PBEsol run on TaNa2CsSe3S [#8] finished: formation energy = -1.04 eV/atom
rVV10 run on ZnSn4MgO6 [#8] finished: formation energy = -1.54 eV/atom
BLYP run on TiBi2SrO6 [#146] (remark: doubtful: it includes the strain energy of another functional's geometry) finished: formation energy = -2.17 eV/atom
LDA run on Au2Zr [#139] (remark: doubtful: it includes the strain energy of another functional's geometry) finished: formation energy = -0.67 eV/atom
PBEsol run on Hf5Sc3N8 [#166] finished: formation energy = -2.03 eV/atom
HSE06 run on Al7Cu2Ag5 [#187] finished: formation energy = -0.06 eV/atom
rVV10 run on RhSbSe4 [C2/m] finished: formation energy = -0.28 eV/atom
SevenNet-0 (machine-learned potential) run on Al3Ga4Ag [#12] (remark: doubtful: it relaxed to a cell whose proportions differ from the given one's by over 8%) finished: formation energy = 0.02 eV/atom
r2SCAN run on Al4Ga2AuLa [#123] finished: formation energy = -0.55 eV/atom
r2SCAN run on Mn3Co3Si2 [R3m] finished: formation energy = -0.36 eV/atom
HSE06 run on SnAu2Ba [#166] (remark: doubtful: it includes the strain energy of another functional's geometry) finished: formation energy = -0.56 eV/atom
OFR2 run on Cu2ZnAlGa [Fmm2] (remark: doubtful: it includes the strain energy of another functional's geometry) finished: formation energy = -0.13 eV/atom
HSE06 run on Ta2Re2W3 [Cm] finished: formation energy = -0.19 eV/atom
PBEsol run on PtNiSe4 [#1] (remark: doubtful: it includes the strain energy of another functional's geometry) finished: formation energy = -0.33 eV/atom
mBEEF run on Al3InP4 [#8] (remark: doubtful: it includes the strain energy of another functional's geometry) finished: formation energy = -0.63 eV/atom
SevenNet-0 (machine-learned potential) run on Cd4MgO5 [#139] finished: formation energy = -1.33 eV/atom